Calculated properties

Task: estimate the r²SCAN result for HfPt3Se4Te4 (space group P3m1) (remark: doubtful: it includes the strain energy of another functional's geometry).
Answer: E<sub>f</sub> -0.57 eV per atom